r2SCAN, Reuss's bound at 300 K run on Ca2MgIrO6 (P21/c) finished: r2SCAN-calculated K_Reuss at 300 K = 140.3 GPa
r2SCAN+rVV10, Reuss's bound at 300 K run on rhombohedral elemental phosphorus finished: r2SCAN-calculated K_Reuss at 300 K = 49.1 GPa [expt.: bulk modulus = 46 GPa (rhombohedral, powder, high-pressure phase, extrapolated to zero pressure, diamond anvil XRD)]